Calculated properties

| crystal | space group | system | functional | result |
|---|---|---|---|---|
| Hf4SiC2S | P-6m2 | - | DFT-r2SCAN | density of states within about 0.2 eV of the Fermi level 0.337 states/eV per atom |
| MgHgS2 | R3m | at 1 GPa | PBEsol0 | calculated band gap 2.32 eV |
| ordered SnS0.4Te0.6 | Cm | +1% biaxial strain in the (001) plane | DFT-PBEsol | volume 28.1 Å³/atom |
| WTiSiC3 | P3m1 | - | DFT-r2SCAN | formation energy 0.02 eV/atom |